{"compound": "InGaZnO₄ (amorphous, quench rate = 3 K/ps)", "system": "O atom (bonded to 1 In, 1 Ga and 1 Zn; 2.86 Å from the defect) at an O vacancy holding one H (charge -1; as H on metal; the missing O was bonded to 3 In; nearest metals In at 1.9 Å, In at 1.9 Å, In at 2.0 Å, Zn at 2.9 Å and Ga at 3.5 Å)", "method": "r2SCAN", "remark": "such values missed their lab check; a learned potential made the glass; metals trap two of the electrons, and in HSE06 such forms are almost never as stable as charge +1; includes a lasting rearrangement of the glass", "nuclear quadrupole coupling constant C_Q of ¹⁷O [MHz]": 4.99, "quadrupole asymmetry parameter η": 0.59}